First-principles data

rev-vdW-DF2 predicts that the dissociation of adsorbed TiF₄ into adsorbed TiF₃ and F on the Si-terminated C54-TiSi₂(111) surface precovered with 3.7 N(CH₃)₂/nm² (1.36 nm² cell) (remark: the saddle has no imaginary mode on a rigid slab; the surface itself rearranges; the layer rearranges into a higher form than its reference, and a lower one may exist) has a length of the breaking Ti-F bond in the transition state of 3.04 Å, a Bader charge on the adsorbate in the transition state (net) of -0.83 e and an E_ZPE(TS) − E_ZPE(IS) of 0.01 eV.
RPBE//rev-vdW-DF2 gives Si₃H₈* → SiH₃SiH₂SiH₂* + H* on Si-terminated tetragonal WSi₂(112) with 14.5 preadsorbed Si atoms/nm² (1.24 nm² cell) (remark: not checked against measurements; the surface itself rearranges; the layer rearranges into a lower form than its reference; an adsorbed state may be short-lived; the search may have missed a lower arrangement of the layer) a ΔEr (each adsorbed species calculated separately) of -1.08 eV.